At the GGA-PBEsol level, oxygen incorporated on the nitrogen sublattice (site 2 of 3) in Ti₄V₂C₃N₃ (P3m1, #156) (11.1% O doping) shows a DOS within ~0.4 eV of EF of 0.414 states/eV per atom.
According to GAM, a neutral W-on-Al antisite in W5AlN6 (P3m1) (48-atom cell) has a DOS within ~0.4 eV of EF of 0.527 states/eV per atom.